Simulation summary

r2SCAN+rVV10 predicts that GaI6Y (R3) has a formation energy of -1.01 eV/atom. r2SCAN meta-GGA gives KLuP2S6 (P-1) a theoretical density of 3.45 g/cc, a formation energy ΔEcp relative to the most competing phases of 41 meV per atom and an atomization energy per atom of 4.02 eV/atom. r2SCAN+rVV10 predicts that Be2F2NNa (P-3m1) has a total magnetic moment per atom of 0.00 μ_B/atom. DFT (PBE) gives BBeMg (F-43m) a theoretical density of 2.05 g/cc, a formation energy ΔEcp relative to the most competing phases of 483 meV per atom, an atomization energy per atom of 3.41 eV/atom and a density of states at the Fermi level of 0.41 per eV per atom. HSE06 hybrid DFT gives BaSe3Zr (P-1) a theoretical min. direct gap of 2.23 eV. DFT (PBE) gives GaRuTcU (F-43m) a total magnetic moment per atom of 0.17 μ_B/atom. r2SCAN+U gives HO5V4 (P1) a largest atomic magnetic moment of 2.08 μB, a saturation magnetization of 0.00 T and an energy by which FM order is favored over the best competing order of -169.6 meV per magnetic atom. r2SCAN+rVV10 predicts that BrCl5Pt3 (P1) has a V/N of 23.2 Å^3/atom.